formula & system & method & remark & result \\
\hline
clean (100) surface of tungsten & one impact of a neutral 15 eV He atom, incident along the normal, on a line that passes 1.87 Å from W at the top and 1.94 Å from W at the top, slab at 0 K & r2SCAN molecular dynamics & not checked against measurements; one trajectory, not a mean & number of substrate bonds left broken 0.00 \\
clean (111) surface of copper & one impact of a neutral 50 eV Ar atom, incident along the normal, on a line that passes 0.71 Å from Cu at the top and 1.90 Å from Cu at the top, slab at 0 K & RPBE molecular dynamics & not checked against measurements; one trajectory, not a mean & number of substrate bonds left broken 0.00 \\
a-SiO$_2$ with 1.4 free OH/nm² & one impact of a neutral 5 eV H atom, incident along the normal, on a line that passes 0.34 Å from O 0.6 Å below the top and 1.46 Å from Si 1.2 Å below the top, slab at 0 K & r2SCAN molecular dynamics & not checked against measurements; one trajectory, not a mean; a learned potential made the glass & number of substrate bonds left broken 0.00 \\
bare monoclinic HfO$_2$($\bar{1}$11) slab & one impact of a neutral 25 eV Ar atom, incident along the normal, aimed at a point 0.1 Å from the highest atom, which is O, on a line that passes 0.10 Å from O at the top and 1.82 Å from Hf 0.9 Å below the top, slab at 0 K & r2SCAN molecular dynamics & not checked against measurements; one trajectory, not a mean & number of the slab's bonds left broken (between the atoms that remain, after relaxing) 2; number of new bonds in the slab (between the atoms that remain, after relaxing) 4 \\
(0001) surface of graphite & one impact of a neutral 30 eV Ar atom, incident along the normal, aimed at a point 0.1 Å from the middle of the widest gap between the top atoms, on a line that passes 1.32 Å from C at the top and 1.36 Å from C at the top, slab at 0 K & RPBE molecular dynamics & not checked against measurements; the slab relaxed to another structure in this functional; one trajectory, not a mean & number of substrate bonds left broken 0.00 \\